* YCd<sub>4</sub>PO<sub>4</sub> (P4/mmm, No. 123), ε<sub>biax</sub> = +1.6% in the (001) plane: rev-vdW-DF2 (remark: doubtful: the k-mesh, or the interpolation on it, may be too coarse) density of states at the Fermi level 0.011 states/eV per atom
* Sc<sub>2</sub>Pb<sub>2</sub>CP<sub>2</sub> (P-6m2, No. 187), fixed Sc<sub>2</sub>Cd<sub>2</sub>CP<sub>2</sub> cell: DFT (PBE) density of states at the Fermi level 0.299 states/eV per atom
* VC (Fm-3m, No. 225), fixed TaC cell: optB86b-vdW density of states at the Fermi level 0.812 states/eV per atom, mean Fermi velocity 3.527 10⁵ m/s, largest spin moment on one atom 0.000 μB
* Al (Cmcm, No. 63): DFT (PBEsol) density of states at the Fermi level 0.392 states/eV per atom, mean Fermi velocity 12.69 10⁵ m/s
* CoAg (Cmmm, No. 65): DFT (PBE) density of states at the Fermi level 1.101 states/eV per atom, mean Fermi velocity 3.153 10⁵ m/s, spin polarisation near the Fermi level -75.50 %, largest spin moment on one atom 1.915 μB
* RuMoP (P-62m, No. 189): DFT (PBE) density of states at the Fermi level 0.785 states/eV per atom
* YHfC<sub>2</sub> (R-3m, No. 166), fixed YNbC<sub>2</sub> cell: r2SCAN+SOC density of states at the Fermi level 0.452 states/eV per atom, mean Fermi velocity 6.329 10⁵ m/s
* BaCaTiNbO<sub>6</sub> (P4mm, No. 99), at 15 GPa: AM05 density of states at the Fermi level 0.189 states/eV per atom
* ordered Mo<sub>0.5</sub>W<sub>0.5</sub>Sb (P-3m1, No. 164): LAK density of states at the Fermi level 0.456 states/eV per atom
* Li<sub>2</sub>PdIn (F-43m, No. 216), uniaxial [111] strain of -2%: DFT (PBEsol) density of states at the Fermi level 0.377 states/eV per atom, mean Fermi velocity 8.715 10⁵ m/s
* Ta2MoHg (Fm-3m): DFT-LDA density of states at the Fermi level 0.349 states/eV per atom, mean Fermi velocity 2.846 10⁵ m/s
* HfZr3N4 (P4/mmm), -1.2% biaxial strain in the (001) plane: DFT (PBE) density of states at the Fermi level 0.309 states/eV per atom, mean in-plane stress, positive in tension -7.588 GPa
* IrPd<sub>3</sub> (P-6m2, No. 187), at 6 GPa: DFT (PBEsol) density of states at the Fermi level 1.696 states/eV per atom
* YV<sub>3</sub>O<sub>6</sub> (R3, No. 146): r2SCAN+D3(BJ) density of states at the Fermi level 0.578 states/eV per atom, spin polarisation near the Fermi level 100 %, largest spin moment on one atom 1.620 μB
* CuFe7C2 (P4/mmm), -0.5% biaxial strain in the (001) plane: DFT (PBE) density of states at the Fermi level 0.516 states/eV per atom, spin polarisation near the Fermi level -27.54 %, largest spin moment on one atom 2.911 μB
* rock-salt NbC: DFT (PBE) density of states at the Fermi level 0.370 states/eV per atom, mean Fermi velocity 8.061 10⁵ m/s